We ran ωB97M-V/C-PCM//B3LYP-D4 on the aqueous cleavage of the Si-O bond of Si(OSiH3)F2-OSiH3 (a cluster model of SiO2) by water (2 further explicit waters, in pure water, associative path) (remark: this method missed its lab check) and found that its product-complex free energy at 25 °C, referenced to the free reactants is 32.5 kJ/mol.
When a surface Co atom (bonded to 9 Co, and to C of the adsorbate; 0.1 Å above the adsorbate-free surface's top heavy atom; one of 3 alike) beside the adsorbed product of the step Mo(CO)6 → Mo(CO)5* + CO* on bare Co(0001) (coverage 1.19 per nm²) is calculated with r2SCAN ΔSCF on r2SCAN+rVV10 geometries (remark: its lab check passed, but had no case like this; the product may have lower forms; about the mean of a spin-split line), the Co 2p3/2 BE shift from the substrate signal is -0.11 eV, the initial-state component of the Co 2p3/2 binding energy shift with respect to the substrate line is -0.14 eV and the final-state contribution to the Co 2p3/2 core-level shift relative to the substrate peak is 0.03 eV.
We ran r2SCAN + Landauer transport on the tungsten-containing Σ = 3 (112)[1-10] symmetrical tilt boundary in face-centred cubic Ir (occupying Ir lattice sites, 2.76 solutes per nm²) (remark: this method missed its lab check on pure metals' clean boundaries; the solute hardly binds there; the solute's site lies off the boundary plane; may not be converged) and found that its solute-induced increase in specific grain boundary resistance is 0.073 fΩ m², its area-normalized resistance is 0.648 fΩ m², its average reflection probability R is 56.5 % and its specific Landauer conductance (per unit area) is 0.8715 ×10¹⁵ S/m².
We ran PBEsol on Gd–Ge co-doped polar o-phase Hf0.5Zr0.5O2 (Pca2_1) with Gd on 6.25% and Ge on 3.12% of cation sites, compensated by vacancies on 1.56% of O sites (mechanically free, single Zr15Hf14Gd2GeO63 SQS, monodomain, long axis as 1, polarization as 3, sign of P taken from the fluorite reference) (remark: not checked against measurements; functionals disagree widely) and found that its piezoelectric strain coefficient d33 is -1.8 pm/V and its substrate-clamped piezoelectric response d33,f along c is -3.31 pm/V.